[r²SCAN+rVV10] polar o-HfO₂ co-doped on the cation sublattice with Gd (3.12%) and Nb (3.12%), fully relaxed, single Hf₃₀GdNbO₆₄ SQS: Gd effective coordination number = 6.8, d_mean(Gd), bond length = 2.283 angstrom, Hf effective coordination number = 6.8, d_mean(Hf), bond length = 2.132 angstrom, Nb effective coordination number = 6.5, d_mean(Nb), bond length = 2.046 angstrom
[r²SCAN+rVV10] gadolinium and germanium co-doped monoclinic HfO₂ (P21/c) on 12.5% and 6.25% of cation sites respectively, with 3.12% of O sites vacant for charge compensation, fully relaxed, single Hf₂₆Gd₄Ge₂O₆₂ SQS (remark: a more distorted form of the stress-free monoclinic phase is lower): Gd effective coordination number = 6.4, d_mean(Gd), bond length = 2.282 angstrom, Hf effective coordination number = 6.3, d_mean(Hf), bond length = 2.113 angstrom, Ge effective coordination number = 5.7, d_mean(Ge), bond length = 1.903 angstrom
[r²SCAN+rVV10] tetragonal (P42/nmc) Hf0.5Zr0.5O2 with La on 3.12% of the cation sites, Gd on 3.12% of the cation sites and compensating vacancies on 1.56% of the O sites, stress-free, one quasi-random Hf15Zr15LaGdO63 cell (remark: the tetragonal cell is distorted, and is tetragonal only on average): Gd effective coordination number = 7.8, d_mean(Gd), bond length = 2.342 angstrom, O effective coordination number = 3.3, d_mean(O), bond length = 2.149 angstrom
[r²SCAN+rVV10] (Gd, Ta) co-doped monoclinic HfO₂ (P21/c) with 12.5% Gd and 12.5% Ta on the cation sites, fully relaxed, single Hf₂₄Gd₄Ta₄O₆₄ SQS: Gd effective coordination number = 6.7, d_mean(Gd), bond length = 2.271 angstrom, Hf effective coordination number = 6.7, d_mean(Hf), bond length = 2.130 angstrom, Ta effective coordination number = 6.5, d_mean(Ta), bond length = 2.043 angstrom
[r²SCAN+rVV10] antipolar orthorhombic (Pbca) ZrO2 with Gd on 12.5% of the cation sites, Ti on 6.25% of the cation sites and compensating vacancies on 3.12% of the O sites, stress-free, one quasi-random Zr26Gd4Ti2O62 cell: Gd effective coordination number = 6.6, d_mean(Gd), bond length = 2.302 angstrom, Zr effective coordination number = 6.6, d_mean(Zr), bond length = 2.143 angstrom, Ti effective coordination number = 5.3, d_mean(Ti), bond length = 1.940 angstrom
[r²SCAN+rVV10] polar orthorhombic (Pca21) Hf0.5Zr0.5O2 with Gd on 3.12% of the cation sites and F on 1.56% of the anion sites, stress-free, one quasi-random Zr16Hf15GdO63F cell: Gd effective coordination number = 6.9, d_mean(Gd), bond length = 2.276 angstrom, Hf effective coordination number = 6.8, d_mean(Hf), bond length = 2.134 angstrom, Zr effective coordination number = 6.7, d_mean(Zr), bond length = 2.146 angstrom
[r²SCAN+rVV10] gadolinium-doped HfO₂ in the polar Pca2_1 phase, Gd on 6.25% of cation sites with compensating V_O on 1.56% of O sites, (001) film, equibiaxial strain +1%, one SQS realization, cell contents Hf₃₀Gd₂O₆₃: Gd effective coordination number = 6.4, d_mean(Gd), bond length = 2.299 angstrom, Hf effective coordination number = 6.6, d_mean(Hf), bond length = 2.136 angstrom, O effective coordination number = 3.4, d_mean(O), bond length = 2.141 angstrom
[r²SCAN+rVV10] antipolar Pbca-Hf₀.₅Zr₀.₅O₂ with 6.25% of the host cations replaced by gadolinium and 1.56% of the oxygen sites left vacant to compensate, Hf₁₅Zr₁₅Gd₂O₆₃ SQS supercell, one configuration, matched to the polar phase's (111) plane at +3% biaxial strain, own lowest-energy orientation: Gd effective coordination number = 7.0, d_mean(Gd), bond length = 2.355 angstrom, Hf effective coordination number = 6.6, d_mean(Hf), bond length = 2.145 angstrom, Zr effective coordination number = 6.5, d_mean(Zr), bond length = 2.155 angstrom
[r²SCAN+rVV10] antipolar Pbca-ZrO₂ with 6.25% of the host cations replaced by gadolinium and 1.56% of the oxygen sites left vacant to compensate, Zr₃₀Gd₂O₆₃ SQS supercell, one configuration, matched to the polar phase's (001) plane at +2% biaxial strain, own lowest-energy orientation: Gd effective coordination number = 6.4, d_mean(Gd), bond length = 2.306 angstrom, Zr effective coordination number = 6.7, d_mean(Zr), bond length = 2.159 angstrom, O effective coordination number = 3.4, d_mean(O), bond length = 2.162 angstrom
[r²SCAN+rVV10] O-deficient, Gd-doped monoclinic ZrO₂ (P21/c), 12.5% of cation sites holding Gd and 3.12% of O sites empty for charge neutrality, Zr₂₈Gd₄O₆₂ SQS supercell, one configuration, matched to the polar phase's (001) plane at 0% biaxial strain, own lowest-energy orientation: Gd effective coordination number = 6.7, d_mean(Gd), bond length = 2.313 angstrom, Zr effective coordination number = 6.5, d_mean(Zr), bond length = 2.135 angstrom, O effective coordination number = 3.3, d_mean(O), bond length = 2.148 angstrom
[r²SCAN+rVV10] gadolinium- and titanium-doped HfO₂ in the nonpolar Pbcn o-phase (6.25% and 3.12% of cation sites, respectively) with a compensating oxygen deficiency of 1.56% of the O sites, fully relaxed, single Hf₂₉Gd₂TiO₆₃ SQS: Gd effective coordination number = 5.9, d_mean(Gd), bond length = 2.281 angstrom, Hf effective coordination number = 5.7, d_mean(Hf), bond length = 2.076 angstrom, Ti effective coordination number = 5.4, d_mean(Ti), bond length = 1.961 angstrom
[r²SCAN+rVV10] Gd,F-codoped polar orthorhombic Hf₀.₅Zr₀.₅O₂ (Pca2₁) with Gd on 6.25% of cation sites and F on 3.12% of anion sites, fully relaxed, single Hf₁₅Zr₁₅Gd₂O₆₂F₂ SQS: Gd effective coordination number = 6.9, d_mean(Gd), bond length = 2.283 angstrom, Hf effective coordination number = 6.8, d_mean(Hf), bond length = 2.134 angstrom, Zr effective coordination number = 6.7, d_mean(Zr), bond length = 2.146 angstrom